First-principles data

Within PBE, SiO2 (silicon(IV) oxide) [Pna2_1, no. 33] (+3% uniaxial strain along [001]) is found to have an a of 5.117 angstrom, a cell length b of 7.136 angstrom, a unit-cell parameter c of 5.249 angstrom, a D_calc of 2.082 g/cm^3, a mean NN distance of 1.625 angstrom and a shortest O–neighbor distance in the first coordination shell of 1.624 angstrom. In the lab, unstrained SiO2 (hexagonal quartz-like) shows a density of 2.65 g/cm³.
Li2Fe2B2O7 [P-31c, no. 163] was studied in PBE+U, where its a equals 4.916 angstrom and its unit-cell parameter c equals 14.46 angstrom.
GeSi11 [Pmm2] (+2% uniaxial strain along [010]) was studied in PBEsol, where its a equals 3.857 angstrom, its cell length b equals 11.83 angstrom, its unit-cell parameter c equals 5.408 angstrom, its D_calc equals 2.567 g/cm^3, its mean NN distance equals 2.363 angstrom and its shortest Ge–neighbor distance in the first coordination shell equals 2.392 angstrom.
Within PBEsol, CdZnTe2 [P3m1] is found to have an a of 4.422 angstrom, a unit-cell parameter c of 14.66 angstrom, a D_calc of 5.794 g/cm^3 and a mean NN distance of 2.693 angstrom.